Computed values

Formula & Symmetry & System & Functional & Average DOS within approximately ±0.4 eV of the Fermi level [states/eV per atom] \\
\hline
tetragonal intermetallic MgPt9Al2 & No. 123 & neutral Al-site vacancy (V_Al), 48-atom cell & HSE12s & 0.560 \\
orthorhombic Y4As3Te & No. 47 & I atom occupying a Te lattice site (I_Te), 1 in 4 & DFT (LDA) & 0.272 \\
tetragonal intermetallic SrZnBi2 & No. 139 & neutral Sr-site vacancy (V_Sr), 32-atom cell & optB88-vdW & 0.329 \\
monoclinic zirconium tantalum tungsten carbide (Zr2Ta2WC5) & No. 8 & - & r2SCAN+SOC & 0.284 \\
rhombohedral Zr5P2S4 & No. 166 & Se atom occupying a P lattice site (Se_P), 1 in 6 & rVV10 & 0.399 \\
orthorhombic ordered Ta0.5Nb0.5Pd2 & No. 65 & - & WC & 0.610 \\
tetragonal zirconium tungsten nitride (ZrWN) & No. 129 & - & AM05 & 0.894 \\
orthorhombic Cu2SiSe3 & No. 44 & Sb atom occupying a Se lattice site (Sb_Se) (next to 3 Cu and 1 Si), 1 in 15 & DFT-PBEsol & 0.218 \\